With rev-vdW-DF2//r2SCAN+rVV10, we obtain for the reaction Cl* + H* → HCl(g) (recombinative desorption) at the two atoms of one dimer (Ge-Cl and Ge-H) on pseudomorphic Si$_{0.75}$Ge$_{0.25}$(001)-2×1 on the Si lattice (−1.0% strain), with co-adsorbed H on sites surrounding the reaction site (cell cross-section 2.36 nm² parallel to the surface) (remark: r2SCAN+rVV10 missed its lab check on barriers; one random arrangement of the alloy) a ΔE‡ of 1.58 eV, an E$_b$,rev referenced to the adsorbed products of 0.03 eV and an E$_a$,overall incl. desorption (largest energy increase from any state to a later one) of 1.83 eV.
Calculations on a two-atom system of uncharged Nb and I in free space (lowest electronic state found, relative to the separated-atom limit) with scalar-relativistic Hartree-Fock (remark: not checked against measurements) yield a two-body interaction energy at 2.4 Å separation of -1.456 eV.